Computed values

rhombohedral SrCaO2 (R-3m), +2% (0001) biaxial strain / HSE06+BSE / lowest direct exciton binding energy: 0.476 eV / lowest bright exciton energy: 4.678 eV / n at 589 nm including e–h interaction: 2.032
cubic Cs2KYBr6 (Fm-3m), +2.4% (001) biaxial strain / evGW0+BSE / lowest direct exciton binding energy: 1.504 eV / lowest bright exciton energy: 5.672 eV / n at 589 nm including e–h interaction: 1.722
tetragonal Mg2SnS4 (I-42m), +1.2% (100) biaxial strain / HSE06+BSE / lowest direct exciton binding energy: 0.642 eV / lowest bright exciton energy: 3.028 eV / n at 589 nm including e–h interaction: 2.334
SiO2 (I-42d), at 6 GPa / HSE06+BSE / lowest direct exciton binding energy: 1.363 eV / n at 589 nm including e–h interaction: 1.570 [measured: SiO2 (quartz, P3121) at ambient pressure: refractive index 1.553 (at 589.3 nm, 293 K); SiO2 (α-quartz, P3121) at ambient pressure: exciton binding energy 0.6 eV (single crystal, approximate, absorption edge minus first exciton peak)]
tetragonal potassium niobate, (110) in-plane biaxial strain of +2%, no out-of-plane cell relaxation / HSE06+BSE / lowest direct exciton binding energy: 0.496 eV / lowest bright exciton energy: 3.227 eV / n at 589 nm including e–h interaction: 2.380 [measured: unstrained KNbO3 (Amm2): refractive index 2.33 (at 633 nm)]
trigonal sodium aluminum tungstate (NaAlW2O8) (P-3m1) / HSE06+BSE / lowest direct exciton binding energy: 2.376 eV / lowest bright exciton energy: 4.033 eV / strong optical absorption onset E_onset at 10 μm⁻¹: 4.539 eV / reflectance (589 nm): 8.930 % / refractive index n (λ = 589 nm): 1.852 [measured: NaAlW2O8 (orthorhombic): refractive index 1.658 (at 589 nm, least principal value)]
Ba2LaNbO6 (C2/m) / HSE06+BSE (remark: doubtful) / lowest direct exciton binding energy: 0.835 eV / lowest bright exciton energy: 4.154 eV / n at 589 nm including e–h interaction: 2.167
orthorhombic lithium orthotantalate (Li3TaO4) (Pmn2_1) / HSE06+BSE / lowest direct exciton binding energy: 1.856 eV / lowest bright exciton energy: 5.495 eV / n at 589 nm including e–h interaction: 1.854